The band of the bend of OH bonded to Si (mixed with the Si-O stretch of OH bonded to Si; motion of the slab's own bonds; the higher in wavenumber of 2 such; one mode per cell) at the reacting site before the step O-SiMe3* + AlMe2(OiPr) → O-AlMe(OiPr)* + SiMe4 (earlier: SiMe3(NMe2) binds at O-H and loses NMe2 as HNMe2) on hydroxylated α-cristobalite SiO₂(101) (single silanols, 4.9 OH/nm²) (1.6 nm² cell) was studied in rev-vdW-DF2 (remark: not checked against measurements), where its per-cell infrared absorption intensity for light polarized normal to the surface equals 4.6 km/mol.